According to r²SCAN, Mg8Co3Cu5Sb8 (R3m, no. 160) has a bulk modulus of 72 GPa.